Computed values

NbTaSi2C4 (P3m1), P3m1 ordering, 10% unlike pairs
functional: PET-OMat-S (machine-learned potential)
volume per atom: 12.4 Å³/atom